Within r2SCAN, Ga_Zn in ZnIr₂Te₄ [I4₁/amd] (1 of 4 replaced) is found to have a substitution energy E_sub of 0.7 eV.

V_Cd (q = 0) in CdAl₂SnO₆ [R3] (40 atoms per supercell, pure elements as reference) was studied in LDA (remark: doubtful: it includes the strain energy of another functional's geometry), where its formation energy equals 5.5 eV.

Cu_Pd (next to 8 Pd and 4 Sc) in ScHfPd₆ [P4/mmm] (1 of 24 replaced) was studied in PET-OMat-S (machine-learned potential), where its substitution energy E_sub equals 0.6 eV.

Within HSE12, the (110) V₃Mo₂Rh surface [P4/mmm] (6.4 Å thick) is found to have a vacuum work function of 4.7 eV.

the (0001) Ga₃Bi surface [P6₃/mmc] (11.5 Å thick) was studied in PBEsol, where its surface energy σ equals 0.5 J/m².

Si substituting for Ge in Ca2GeS4 [Ama2] (1 in 4) was studied in HSE06, where its calculated largest eigenvalue gap in the neighborhood of the Fermi level equals 3.690 eV and its calculated energy of the lowest unoccupied state relative to the highest occupied state equals 3.690 eV.

Within r2SCAN, Hᵢ (q = 0) in PdGaO₂ [P6₃/mmc] (32 atoms per supercell, pure elements as reference) is found to have a formation energy of -0.1 eV.

Within PET-MAD-S 1.6 (machine-learned potential), the (110) NbPd surface [P4/mmm] (7.9 Å thick) is found to have a surface energy σ of 2.5 J/m².

Within r2SCAN, a (001) film of TiIn (~10 Å slab cut parallel to {10-10} of the hexagonal parent structure, with Cd occupying the outermost In sites) is found to have a DOS near E_F (about ±0.2 eV) of 0.550 states/eV per atom, a spin polarization near the Fermi level of 3.25 % and a highest spin moment of any atom of 1.473 μ_B.

Within r2SCAN, Hf_Ti in TiNb₅ [C2/m] (1 of 4 replaced) is found to have a substitution energy E_sub of 0.2 eV.

A neutral Cr vacancy in VCrMnSi [F-43m] (32-atom cell) was studied in LDA, where its DOS near E_F (about ±0.4 eV) equals 0.992 states/eV per atom, its spin polarization near the Fermi level equals -13.35 %, its total spin moment per cell equals 9.087 μ_B and its highest spin moment of any atom equals 1.011 μ_B.

Hᵢ (q = 0) in Co₂AuTe₄ [I4₁/amd] (28 atoms per supercell, pure elements as reference) was studied in PBEsol, where its formation energy equals 0.6 eV.

Within r2SCAN, the (010) W₂Ga₂Al₇ surface [C2/m] (4.1 Å thick) is found to have a vacuum work function of 4.0 eV.

NaHgBiF₆ [P3] was studied in r2SCAN, where its calculated largest eigenvalue gap in the neighborhood of the Fermi level equals 3.620 eV and its calculated energy of the lowest unoccupied state relative to the highest occupied state equals 3.620 eV.

Ge_O (site 1 of 4) in grossite CaAl₄O₇ (1 of 28 replaced) was studied in HSE06, where its calculated largest eigenvalue gap in the neighborhood of the Fermi level equals 2.558 eV and its calculated energy of the lowest unoccupied state relative to the highest occupied state equals 2.558 eV.

Within HISS, MoIr7 [Fm-3m] is found to have a DOS near E_F (about ±0.4 eV) of 0.535 states/eV per atom.

Na₂MgCoF₆ [R3] was studied in PBEsol, where its elastic stiffness constant C44 equals 34.69 GPa, its frequency of the highest optical mode at Γ in the computed cell equals 499.7 cm^-1, its highest spin moment of any atom equals 2.621 μ_B, its Hill-averaged Poisson ratio equals 0.316, its polycrystalline longitudinal sound velocity equals 5.862 km/s and its polycrystalline shear wave velocity equals 3.039 km/s.

The (110) surface of Fe5Pt2PdNi2 [Pmmm] (6.4 Å film) was studied in HSE12s (remark: doubtful: the cells may be in different spin or electronic states, so their differences needn't come from the stated change), where its DOS near E_F (about ±0.2 eV) equals 0.331 states/eV per atom, its spin polarization near the Fermi level equals -9.85 % and its highest spin moment of any atom equals 3.635 μ_B.

Within PBEsol, the (100) K₃VO₄ surface [I4̄2m] (11.1 Å thick) is found to have a CBM depth below vacuum of 1.4 eV.

Within PBEsol, the (010) Sc₂ZrCoCu₂Al₃ surface [Amm2] (5.7 Å thick) is found to have a surface energy σ of 1.7 J/m².

Ni_Ta in Ta₂Co [I4/mcm] (1 of 16 replaced) was studied in PBEsol, where its substitution energy E_sub equals 0.6 eV.

Within PBEsol, Sr2N2I [C2/c] is found to have a DOS near E_F (about ±0.4 eV) of 0.400 states/eV per atom.

A (110) film of Mg₃PdZn (thickness: approx. 9 Å, indexing: ordered cell, substitution: In for outermost Mg) was studied in HSE06, where its DOS near E_F (about ±0.2 eV) equals 0.303 states/eV per atom.

Within PBEsol, C substituting for P in Al6N5P [P31m] (1 in 6) is found to have a total spin moment per cell of 0.933 μ_B and a highest spin moment of any atom of 0.063 μ_B.

Within PET-OMAD-S (machine-learned potential), Tl_Sn in ScCuSnSe₂Te [Cmcm] (1 of 6 replaced) is found to have a substitution energy E_sub of -0.1 eV.

the (110) Al₂SiTe surface [I4̄2d] (14.7 Å thick) was studied in HSE06, where its calculated band-gap energy equals 1.0 eV.

the (110) TaMo surface [I4/mmm] (11.2 Å thick) was studied in PBEsol, where its calculated band-gap energy equals 0.0 eV.

P_Te in NiAs-type MgTe (1 of 24 replaced) was studied in HSE06, where its calculated largest eigenvalue gap in the neighborhood of the Fermi level equals 1.486 eV and its calculated energy of the lowest unoccupied state relative to the highest occupied state equals 0.000 eV. In experiments on undoped MgTe (phase not stated), the band gap is 3.6 eV.

Within HSE06, the (001) Co₈Al surface [I4/mmm] (7.0 Å thick) (remark: doubtful: the cells may be in different spin or electronic states, so their differences needn't come from the stated change) is found to have a magnetic moment per atom of 1.6 μB per atom.

Within PBEsol, UGeO₄ [I4₁/a] is found to have a highest spin moment of any atom of 1.638 μ_B.

Within PBEsol, the (010) Y₂Zr₂O₇ surface [C2/m] (4.7 Å thick) is found to have an ionization potential (IP) of 5.2 eV.

V_Ge (q = 0) (site 4 of 5) in SnGe₅ [P6₃mc] (48-atom supercell) was studied in r2SCAN (remark: doubtful), where its total spin moment per cell equals 0.222 μ_B and its highest spin moment of any atom equals 0.091 μ_B.